Simulation summary

At the HSE level, a neutral Ag vacancy (5-fold site) in SrAg4 in I4/mmm (25-atom cell, Ag-rich) (remark: doubtful: it includes the strain energy of another functional's geometry) shows a formation energy of 0.3 eV.
At the GGA-PBEsol level, neutral zinc on the vanadium site in V3Zn2N in P4_132 (relative to the pure elements, supercell of 24 atoms) shows a formation energy of 2.2 eV.
At the r²SCAN level, neutral phosphorus on the iridium site in La2RuIrP2O2 in P-4m2 (relative to the pure elements, supercell of 32 atoms) shows a formation energy of 3.2 eV.
At the HSE level, a neutral Si vacancy in Mo2SiGe3 in Cm (36-atom cell, from the pure elements) (remark: doubtful: it includes the strain energy of another functional's geometry) shows a formation energy of 3.1 eV.
At the GGA-PBEsol level, neutral interstitial aluminum in Ga2Al5P7 in Imm2 (relative to the pure elements, supercell of 28 atoms) shows a formation energy of 3.5 eV.
At the HSE level, neutral copper on the zinc site in Sr2CuZn2Sb3 in P6_3/mmc (relative to the pure elements, supercell of 48 atoms) (remark: doubtful: it includes the strain energy of another functional's geometry) shows a formation energy of 0.4 eV.
At the LDA level, neutral bromine on the sodium site (site 1 of 2) in Na2CdSnBr6 in R3 (relative to the pure elements, supercell of 30 atoms) (remark: doubtful: it includes the strain energy of another functional's geometry) shows a formation energy of 3.3 eV.
According to PET-MAD-S 1.6 (machine-learned potential), the neutral indium vacancy (12-fold site) in IrIn3 in Cmcm (24-atom host supercell, In-rich regime) has a formation energy of 1.3 eV.